{"formula": "cubic ScLuLa6O2", "sg": "Fm-3m, No. 225", "case": "+1% equibiaxial strain in (001)", "xc": "HSE06", "lowest optical phonon frequency at Γ (imaginary shown as negative) [cm⁻¹]": 45.90}
{"formula": "hexagonal Cu3Pt2Sr", "sg": "P6/mmm, No. 191", "case": "fixed SrPt2Au3 cell", "xc": "SevenNet-l3i5 (machine-learned potential)", "lowest optical phonon frequency at Γ (imaginary shown as negative) [cm⁻¹]": 26.66}